Simulation summary

Compound; Symmetry; System; Functional; Remark; Result
MoO2I2 adsorbed on Mo(110) precovered with 10.7 O per nm²; -; 1.12 nm² cell; r2SCAN+rVV10//rev-vdW-DF2; "the same calculation in rev-vdW-DF2 missed its lab check on clean surfaces; the layer rearranges into a higher form than its reference, and a lower one may exist; it may split as it lands; the layer has a lower arrangement that the search missed"; "adsorption energy, with more negative values meaning stronger binding -3.93 eV; ΔΔE_ads vs. clean surface (positive = weaker binding) 3.08 eV"
gas-phase DEA reaction TaFCl + e⁻ → TaF + Cl⁻; -; -; B2GP-PLYP-D3(BJ)//ωB97X-D3(BJ); "not checked against measurements; a ground state's spin is unsure; spin-contaminated"; thermodynamic threshold energy at 0 K 1.54 eV
bare monoclinic HfO2(001); -; "O atom (in C5H7O2; bonded to C, and to Hf of the surface; accepting an H bond from O) of reacted acetylacetone (enol) (split into C5H7O2 (on Hf) and H (on O)), coverage 0.95 per nm²"; PBEsol ΔSCF on r2SCAN+rVV10 geometries; "its lab check passed, but had no case like this; the surface is metastable, as it has a lower form; other products may be lower"; "O 1s XPS binding energy referred to the vacuum level of the surface before adsorption and calibrated to a single measured peak 538.09 eV; ΔE_B(O 1s) relative to the substrate line 1.91 eV"
amorphous In-Ga-Zn oxide (In:Ga:Zn = 2:1:3); -; "In atom (bonded to 5 O; to 6 O without the defect; 2.45 Å from the defect) at an O vacancy (charge +2; the missing O was bonded to 2 In, 1 Ga and 1 Zn; nearest metals In at 2.4 Å, In at 2.5 Å, Zn at 2.6 Å, Ga at 2.8 Å and Zn at 2.9 Å)"; HSE06 on r2SCAN geometries; "such values missed their lab check, which had only other elements; a learned potential made the glass"; ¹¹⁵In quadrupole coupling C_Q (eQV_zz/h) -197 MHz
isolated neutral Cr–Se diatomic system; -; lowest state found, V(r)/(Z_1Z_2e²/4πε_0r); scalar-relativistic r2SCAN; not checked against measurements; "screening function φ(0.25 Å) 0.184; screening function φ(0.3 Å) 0.144; screening function φ(0.35 Å) 0.116; screening function φ(0.4 Å) 0.0906; screening function φ(0.45 Å) 0.0709; screening function φ(0.5 Å) 0.0565"
a-In-Ga-O (cation ratio In:Ga = 1:2); -; "O atom (bonded to 3 Ga; 2.22 Å from the defect) at an O vacancy (charge +2; the missing O was bonded to 4 Ga; nearest metals Ga at 2.1 Å, Ga at 2.1 Å, Ga at 2.1 Å, Ga at 2.2 Å and Ga at 3.3 Å)"; LAK on r2SCAN geometries; "such values missed their lab check; a learned potential made the glass"; electric quadrupole coupling constant C_Q of the O-17 nucleus 5.40 MHz
low-density a-InGaZnO4 model with ρ = 4.75 g·cm⁻³; -; Zn atom (bonded to 4 O at 1.93 to 2.10 Å), sample 4, generated by quenching, no defect introduced; r2SCAN with semicore states; "such values missed their lab check; a learned potential made the glass; the sign means little, as η is near 1"; ⁶⁷Zn NQCC (C_Q) 27.3 MHz
gaseous BMe(OH2); -; name: aqua(methyl)boron; ωB97M-V without VV10//ωB97X-D3(BJ); -; magnitude of the dipole moment 4.82 D
Rh; Fm-3m; Ir on Rh's site; r2SCAN; the same calculation in PBEsol missed its lab check; principal value of the isotropic elastic dipole tensor, P (positive = expansive) 0.8 eV
reaction Ru(EtCp)(dmpd)* → Ru(EtCp)* + dmpd* on Ru(0001); -; dmpd: 2,4-dimethylpentadienyl; harmonic transition-state theory on r2SCAN+rVV10//rev-vdW-DF2; "the same calculation in rev-vdW-DF2 missed its lab check on barriers; only an estimate, as no saddle converged"; "log₁₀(k_−1/s⁻¹), reverse step, per site with θ = 1 for each reacting adsorbate, T = 300 °C -21.5; log10 of the fraction of gas-phase collisions with the surface that lead to reaction at 300 °C 0.0"
CH2OH(a) → HCHO(a) + H(a) on the Co(0001) facet; -; -; r2SCAN+rVV10//rev-vdW-DF2; the same calculation in rev-vdW-DF2 missed its lab check; E_TS − E_IS, with the adsorbed reactant as initial state 0.81 eV
a single Ir adatom on bare α-Al2O3(0001); -; -; rev-vdW-DF2; "the same calculation in r2SCAN+rVV10 missed its lab check on barriers; assumes that the spin changes freely along the path"; lowest-barrier direction's hop activation energy 0.626 eV
monoclinic Ga2O3; -; N at the O position, charge +1, on the O site with 3 Ga at 1.84 to 1.94 Å, atom: Ga with 3 O at 1.83 to 1.87 Å and 1 N at 1.96 Å, 2.0 Å from the defect; r2SCAN ΔSCF; such values missed their lab check, which had only other elements; "Ga 2p BE shift referenced to the same crystallographic site in the pristine host 0.40 eV; Ga 2p XPS chemical shift vs. the mean of all gallium sites in the defect-free crystal 0.45 eV; Ga 2p initial-state CLS vs. the equivalent site in defect-free bulk 0.54 eV; final-state term of the Ga 2p CLS (referenced to the equivalent site in the defect-free bulk) -0.14 eV"
interstitial H near the interface of amorphous Hf0.5Zr0.5O2 on amorphous SiO2; -; 4.5 Å into the amorphous Hf0.5Zr0.5O2 from interface 1, bonded to 1 O at charge +2, bonded to 1 Hf + 1 Zr at charge -2; HSE06; "one site in one model; a metastable level; the H stays a proton, with its electrons on the stack's own atoms; its depth differs with its charge; this method missed its lab check; includes rebonding"; "Franck–Condon (vertical) transition level from charge -1 to 0, above E_v of a-Hf0.5Zr0.5O2 0.14 eV; lattice relaxation energy following the vertical -1 → 0 transition 2.45 eV; mass-weighted distortion ΔQ (0/-1) 8.6 amu^½ Å"
InGaZnO4 (R3m) with Nb on 25% of the Ga sites (3.1×10²¹ cm⁻³); -; crystal with Ga and Zn in separate layers, periodic array of neutral dopants, at the undoped r2SCAN lattice, site symmetry m; r2SCAN; "not checked against measurements; another form is close in energy, and other methods may prefer it"; "mean radius R_1 of the first coordination shell of Nb 1.995 Å; shortest Nb nearest-neighbor distance 1.876 Å; longest Nb nearest-neighbor bond length 2.071 Å; Nb off-centering distance 0.20 Å; net magnetic moment per dopant 1.2 μ_B; mean NN distance d_NN of the replaced atom (undoped host) 1.932 Å"
a-Al2O3 between two Mo(110) contacts (6.2 extra O/nm²); -; "Al atom (bonded to 4 O at 1.77 to 1.82 Å; 2.1 Å from the defect's centre; 2.5 Å into the amorphous Al2O3 from the electrode's outer plane) at an O vacancy (3.9 Å into the amorphous Al2O3 from the electrode's outer plane) in a stack"; PBEsol ΔSCF on r2SCAN geometries; "atoms' shifts narrowly missed their lab check; one small model of the interface; the stack has a lower, rebuilt form; includes a wider rearrangement of the stack; the shift's zero is unsure by a few tenths of an eV; the frozen core made Al's shifts 12% off in test molecules"; "ΔE_B(Al 2p) relative to the mean E_B 3 to 5.5 Å from the metal in amorphous Al2O3 without the defect -0.54 eV; Al 2p initial-state BE shift relative to the average for atoms between 3 and 5.5 Å from the metal in pristine amorphous Al2O3 0.08 eV; screening part of the Al 2p XPS chemical shift, measured from the mean line position 3–5.5 Å away from the metal in amorphous Al2O3 with the defect absent -0.62 eV"